Cs₂FI (space group R3̄m, #166), pressurized to 1.5 GPa
functional: PBE
relative volume change: -9.206 %

FeCu₃Co₄Mn₄Ni₄ (space group I4mm, #107), pressurized to 10 GPa
functional: PBE
relative volume change: -4.971 %

AgCu11Al4 (space group P-4m2), at 6 GPa
functional: PBE
relative volume change: -4.173 %

Ta5NbN6 (space group R3), at 6 GPa
functional: PBEsol
relative volume change: -2.274 %

TaNbO₅ (space group I4mm, #107), pressurized to 8 GPa
functional: PBEsol
relative volume change: -5.062 %

RuCoNiSi₆ (space group I4mm, #107), pressurized to 3 GPa
functional: r²SCAN
relative volume change: -1.543 %

MgGePBi (space group R3m, #160), pressurized to 4 GPa
functional: PBE
relative volume change: -8.279 %

GeSn4S2Te3 (space group I4mm), at 1.5 GPa
functional: r²SCAN
relative volume change: -3.800 %

LiLaTi₂O₆ (space group I4̄2m, #121), pressurized to 3 GPa
functional: r²SCAN
relative volume change: -1.671 %

MoReS₄ (space group P6̄m2, #187), pressurized to 1.5 GPa
functional: PBE+D3(BJ)
relative volume change: -2.624 %

ZrNb₂N₃ (space group P3̄m1, #164), pressurized to 2 GPa
functional: PBEsol
relative volume change: -0.637 %

VW₄Si₁₀ (space group I4/mmm, #139), pressurized to 2 GPa
functional: PBE
relative volume change: -0.950 %

PbTi₂SnO₆ (space group P4/mmm, #123), pressurized to 3 GPa
functional: PBE
relative volume change: -1.658 %

HfZrBr₃Cl₃ (space group P31m, #157), pressurized to 2 GPa
functional: PBE+D3(BJ)
relative volume change: -9.844 %

Ir₂AgCuAl₁₂ (space group P3m1, #156), pressurized to 10 GPa
functional: r²SCAN
relative volume change: -8.771 %

Cu₂PbSnS₅ (space group P3m1, #156), pressurized to 2 GPa
functional: rev-vdW-DF2
relative volume change: -3.530 %